First-principles data

Formula; Space group; Case; Theory; Result
BaTeS3; Pnma; Co on Te's site, in the growth that favours it most; r2SCAN+rVV10 with HSE06 band edges; defect formation enthalpy with the Fermi energy at midgap 1.67 eV
BaAu2SbAs; P21/m; (100) surface, ending in Sb over BaAuAs; r2SCAN+rVV10; displacement of surface antimony atoms away from the middle of the slab 0.16 Å